[the study of a defect (r²SCAN, against HSE06's band edges)] BrMgNa2Sb (P4/nmm, No. 129), vacant sodium site (Va_{Na}): energy of formation of the defect with the Fermi energy at the gap centre, in the growth limit that favours it = 0.13 eV
[r²SCAN] Ba3Li4N6Si2 (C2/m, No. 12): heat of formation = -1.0 eV per atom
[r²SCAN] La6NbO12 (R-3): magnetization M = 0.1 μ_B/atom
[r²SCAN+rVV10] In3Li3Se4SiTe4(101) (P-4, No. 81): E_surf = 0.5 J m⁻²
[HSE] F3O3TcZn (P21, No. 4): calculated E_gap = 3.8 eV
[an optimally tuned hybrid (PBE-based, with a spin-orbit correction)] CaAl2Si2-type As2BaCd2 (P-3m1, No. 164): calculated energy difference ΔE_g between the smallest direct and fundamental band gaps using the optimally tuned (OT) hybrid = 0.00 eV
[r²SCAN] N3Pb2Y4 (R-3m, No. 166): magnetization M = 0.0 μ_B/atom
[r²SCAN+rVV10] AgAuO4Sc2 (P2/m, No. 10): magnetization M = 0.0 μ_B/atom
[r²SCAN+rVV10] (SF6)(F2) (C2/m), (100) surface: E_surf = 0.1 J m⁻²
[r²SCAN+U] Al3MoO6 (R32, No. 155): mass density = 4.89 g/cc, signed distance to the hull of all other phases (positive above) = 25 meV per atom
[HSE] In2Se3 (I41/amd): calculated E_gap = 1.0 eV; vs expt.: In2Se3 (α): band gap = 1.2 eV
[r²SCAN] Sc2Zr5GeSe14 (P1): modulus of rigidity = 25 GPa, modulus of elasticity in tension = 61 GPa
[r²SCAN+rVV10] AgAlSeS (I212121): mass density = 4.54 g/cc, signed distance to the hull of all other phases (positive above) = 4 meV per atom, cohesive energy per atom = 3.97 eV per atom
[r²SCAN] O2PbY2(105) (I4/mmm, No. 139): E_surf = 1.0 J m⁻²
[r²SCAN] CaBe2SiO5 (P31c): mean atomic volume = 9 Å³/atom
[GGA-PBEsol] Pd3Te2 (Cmcm, No. 63): magnetization M = 0.0 μ_B/atom